Computed values

crystal	symmetry	theory	volume [Å³ per atom]
La-Sn compound La5Sn3	P63/mcm, hexagonal	PBE	34.5